According to LDA on rescaled PBEsol geometries, the B step (close-packed, with a triangular microfacet) on the (111) surface of Ni1 Si2 (fluorite structure, unreconstructed, terrace ending in a whole Si-Ni-Si layer, one layer high, from the vicinal (553) surface with terraces 14.3 Å wide, third lowest-energy edge termination in PBEsol at midway chemical potentials, whose least coordinated atom is Si with 4 neighbours, with 1 more Si atom per period than the crystal and its terraces would have) (remark: rough, as it depends on the slab's thickness; such dipoles came out smaller than the few measured ones) has a step dipole moment per repeat unit (positive when it reduces the work function) of -0.367 D.
According to RPBE on rescaled PBEsol geometries, the step along [1-10] on the (110) surface of Al1 Ni1 in #221 (stepped (2 2 1̄) surface, terraces 5.7 Å across, non-reconstructed one-layer step, edge termination of second-lowest PBEsol formation energy with chemical potentials halfway between their limits, most undercoordinated atom Ni (7 neighbors), depleted in Al by 0.5 atoms per repeat length relative to bulk and terraces) (remark: such dipoles came out smaller than the few measured ones) has a step dipole moment per repeat unit (positive when it reduces the work function) of 0.106 D.
At the r²SCAN+rVV10 on rescaled PBEsol geometries level, the step along [010] on the Al-ended (100) surface of Al1 Ru1 in #221 (unreconstructed, one layer high, from the vicinal (501) surface with terraces 14.9 Å wide, second lowest-energy edge termination in PBEsol at midway chemical potentials, whose least coordinated atom is Al with 8 neighbours, with 0.5 fewer Al atoms per period than the crystal and its terraces would have) (remark: such dipoles came out smaller than the few measured ones) shows a step dipole moment per repeat unit (positive when it reduces the work function) of -0.646 D.
According to r²SCAN+rVV10 on rescaled PBEsol geometries, the step along [01-1] (that of faces tilted towards (111)) on the (211) surface of Mo in #229 (non-reconstructed (855) vicinal slab, 1 ML step height, 11.7 Å terrace width) (remark: rough, as it depends on the slab's thickness; such dipoles came out smaller than the few measured ones) has a step dipole moment per repeat unit (positive when it reduces the work function) of 0.113 D.
At the r²SCAN+rVV10 on rescaled PBEsol geometries level, the step along [001] on the (110) surface of Si2 W1 (C11b structure, unreconstructed, one layer high, from the vicinal (210) surface with terraces 6.8 Å wide) (remark: such dipoles came out smaller than the few measured ones) shows a step dipole moment per repeat unit (positive when it reduces the work function) of -0.681 D.
At the PBEsol level, the step along [1-12] on the (110) surface of Cu in #225 (non-reconstructed (13 11 1̄) vicinal slab, 1 ML step height, 12.4 Å terrace width) (remark: rough, as it depends on the slab's thickness; such dipoles came out smaller than the few measured ones) shows a step dipole moment per repeat unit (positive when it reduces the work function) of 0.028 D.